formula; system; method; remark; sole stable charge state within the Al0.25Ga0.75N band gap [e]
Si₂=N• dangling bond with added H near the polar-face Si3N4/Al0.25Ga0.75N interface; N-face (000-1) Al0.25Ga0.75N/a-Si3N4 interface 2, 3.4 Å into the Si3N4; HISS; "one site in one model; shallow levels aren't counted; a lower structure may be missing; a form with H as a separate proton is probably lower"; 0.00